First-principles data

formula; system; theory; remark; result
(101)-oriented alpha-cristobalite SiO2 with a silanol number of 4.9 OH/nm2 (all single silanols); "reaction Zr-O-H* + TiCl4 → Zr-O-TiCl3* + HCl (next cycle's ligand exchange; following O-H* + ZrCl4 → O-ZrCl3* + HCl and then O-ZrCl3* + H2O → O-ZrCl2(OH)* + HCl and then O-ZrCl2(OH)* + H2O → O-ZrCl(OH)2* + HCl and then O-ZrCl(OH)2* + H2O → O-Zr(OH)3* + HCl; the grafted Zr is bonded to one O and one OH of the surface), A_cell = 1.63 nm²"; r2SCAN+rVV10; other bonds change too; length of the newly formed Ti–O bond in the product 1.74 Å
4H-SiC; aluminum replacing silicon neighboring an interstitial oxygen atom, lowest-energy configuration for each charge state; r2SCAN; not checked against measurements; "lowest principal value of the defect elastic dipole, q = -1, Fermi energy at the valence-band maximum (expansion positive) 10.2 eV; second-largest principal value of the elastic dipole tensor Pij at q = -1 with the Fermi level at the valence band edge (positive sign for expansion) 11.3 eV; largest principal value of the elastic dipole tensor in charge state -1 with the Fermi level at the VBM (positive for lattice expansion) 37.5 eV"
H interstitial in amorphous In-Sn-O (In:Sn = 5:1); sample of 18 electron-trapping sites, Fermi energy at the conduction band edge; HSE06; "a learned potential made the glass; not checked against measurements"; proportion of sites with a stable charge of +1 100 %
second transition state in the aqueous cleavage of the Si-O bond of Si(OH)2-O in the ring Si(OH)2O(SiH2O)3 (a cluster model of SiO2) by H2PO4⁻; "3 further explicit waters, etchant at 1 mol/L, associative path; at this point: H transfer"; ωB97M-V/SMD//B3LYP-D4; -; "Wiberg bond index of the Si–O bond to the leaving group 0.41; IAO net charge q(Si) of the central atom 1.85 e; intrinsic atomic orbital (IAO) charge of the departing oxygen -0.91 e"
OH/Si(111) (1 ML, atop); "Zr atom (in Cl3Zr; bonded to 3 Cl, and to 3 O of the surface) of reacted ZrCl4 (split into Cl3Zr (on O) and Cl (with no bond to the surface)), adsorption density 0.87 nm⁻²"; PBEsol ΔSCF on r2SCAN+rVV10 geometries; "not checked against measurements; an idealized termination; other products may be lower; less sure, as electrons probably drifted into a level that the hole pulls down; less sure for a transition metal in a compound"; EB(Zr 3d5/2) − EB(Zr 3d5/2 of Zr bonded to 4 Cl in gas-phase ZrCl4) -2.46 eV
AlCl3 surface species on a Ni2Al3(10-11) slab with aluminum termination; -; detailed balance with unit sticking on r2SCAN+rVV10//rev-vdW-DF2; the same calculation in rev-vdW-DF2 missed its lab check on binding energies; "log10 of the rate constant for desorption in s⁻¹ at 200 °C -11.2; log10 of the rate constant for desorption in s⁻¹ at 300 °C -6.4; log10 of the rate constant for desorption in s⁻¹ at 400 °C -3.1"
excess Ni atom in non-crystalline AlN; q = 0, average of the lowest-energy sites of the cells; r2SCAN; a learned potential made the glass; "Bader charge of Ni -0.30 e; total spin magnetic moment 0.0 μ_B"
amorphous indium-zinc oxide (1:3 In:Zn); "O atom (neighbours Zn at 1.96 Å (which has 4 O), Zn at 2.02 Å (3 O), Zn at 2.09 Å (4 O), In at 2.23 Å (6 O); 2.58 Å from the defect) at interstitial H (charge -1; as H on metal; nearest metals Zn at 1.6 Å, Zn at 1.7 Å, Zn at 2.7 Å, In at 2.9 Å and Zn at 3.2 Å)"; HSE06 ΔSCF on r2SCAN geometries; "not checked against measurements; a learned potential made the glass; usually not the lowest form at this charge; includes a lasting rearrangement of the glass; without the cell's charged background, about 0.2 eV higher per unit of positive charge"; O 1s core-level binding energy shift relative to the O average in the defect-free film -0.35 eV